First-principles data

PET-OMAD, anharmonic (SCPH) (on a structure that the potential relaxed and DFT didn't) predicts that LiCdSb (P63mc) (temperature: 300) has a lowest static frequency in the superlattice at 300 K by SCPH in a learned potential of -10 cm⁻¹, a static frequency of the softest mode that doubles the cell at 300 K by SCPH in a learned potential of -10 cm⁻¹, an anharmonicity σ at 300 K by SCPH in a learned potential of 0.37 and a temperature from which it is stable by SCPH in a learned potential of 580 K.